Computed values

Compound	System	Theory	Remark	log10(rate on TiN(100) / rate on SiO2) at 250 °C
bare TiN(100) versus amorphous SiO2 with 4.1 OH per nm²	initial uptake of MoOF4 after the inhibitor bis(dimethylamino)dimethylsilane (100 Pa; a layer with a one-molecule gap in each cell wherever it stays), precursor partial pressure 10 Pa	transition-state theory on r2SCAN+rVV10 (no better than guessing on published processes)	this method missed its lab check on sticking probabilities; first steps on ideal surfaces, not a film's selectivity; one patch of a glass that a learned potential made; the slab has a lower form; this approach missed its lab check on selectivity	4.6